| compound | space group | functional | V/N [Å3/atom] |
|---|---|---|---|
| strontium beryllium silicide (SrBeSi) | Immm | r2SCAN+rVV10 | 21.6 |